Simulation summary

Task: estimate the r²SCAN+rVV10 result for ordered CsBr₀.₈Cl₀.₂ in Immm.
Answer: volume 45.9 Å³/atom

Task: estimate the r²SCAN+rVV10 result for Ca₂BiS in R-3m.
Answer: electrons per atom (filled shells, Bi 6s) 1.9, band centre from the Fermi level (filled shells, Bi 6s) -10.56 eV, electrons per atom (filled shells, Bi 6p) 4.4, band centre from the Fermi level (filled shells, Bi 6p) -1.90 eV, electrons per atom (filled shells, S 3p) 5.4 and band centre from the Fermi level (filled shells, S 3p) -4.01 eV

Task: estimate the r²SCAN result for sodium metaborate in R-3c.
Answer: electron density of states mass 0.57 m_e, effective density of conduction states at 300 K 1.1e+19 per cm³, distance to the next conduction band 2.20 eV, hole mass 1.8 m_e, hole density of states mass 2.1 m_e and effective density of valence states at 300 K 7.9e+19 per cm³

Q: What does r²SCAN give for NiGeSe in Pca2₁?
A: The volume is 16.2 Å³/atom.

Q: What does r²SCAN give for Sr₂Ag₇Al₁₂ in P-6?
A: The nearest neighbours (Ag–Al) is 2.62 Å, the nearest neighbours (Sr–Ag) is 3.31 Å and the nearest neighbours (Sr–Al) is 3.38 Å.

Task: estimate the r²SCAN result for YAg₅Se₄ in Immm.
Answer: mean Bader basin volume (Ag) 22.1 Å³, mean Bader basin volume (Y) 15.5 Å³ and mean Bader basin volume (Se) 27.7 Å³

Q: What does r²SCAN give for Ce₂Ir₃Be in R-3m?
A: The resistivity times mean free path along worst axis is 26.4 ×10⁻¹⁶ Ω m² and the spin polarisation of current is -18 %.

Q: What does r²SCAN give for Sc₄PtZn₃ in Pmmm?
A: The energy of formation is -0.66 eV/atom.

Task: estimate the r²SCAN result for ZnOs2O6 in P42/mnm.
Answer: sizes of spin moments (with spin-orbit coupling, Os) 0.95 μB

Q: What does r²SCAN give for Y2Ga3 in Cmcm?
A: The elastic constant (C11) is 114 GPa, the elastic constant (C12) is 39.4 GPa, the elastic constant (C13) is 40.9 GPa, the elastic constant (C22) is 178 GPa, the elastic constant (C23) is 39.7 GPa and the elastic constant (C33) is 177 GPa.

Q: What does r²SCAN give for Pt₄CuZn₅ in P4/mmm?
A: The nearest neighbours (Cu–Zn) is 2.55 Å and the nearest neighbours (Pt–Zn) is 2.64 Å.

Q: What does r²SCAN give for Mn₃Ni₂ in P4/mmm?
A: The width of hyperbolic range is 0.00 eV and the mean interband ε2 from 800 to 2500 nm is 37.